Calculated properties

Calculations on Ga₂BiAs (space group P4̄m2) with r²SCAN+rVV10 yield a computed band gap of 0.0 eV.
With HSE06, we obtain for Sc₂In₄O₉ (space group P3̄c1) a computed least direct gap of 4.19 eV, a computed band gap with spin-orbit coupling of 4.06 eV, a density of 6.21 g/cm³ and an energy above competing phases of 43 meV/atom.
With HSE06, we obtain for a neutral O vacancy in Y3InO6 (space group Ia-3) (O-rich) a formation energy of 5.2 eV.
With r²SCAN+rVV10, we obtain for Hf₃Te₂ (space group I4/mmm) a bulk modulus of 56 GPa.